Computed values

Si: the Si(001) surface with 3 Ge and 1 Si added, structure c993c0
functional: PBEsol
energy referenced to the starting point: -1.51 eV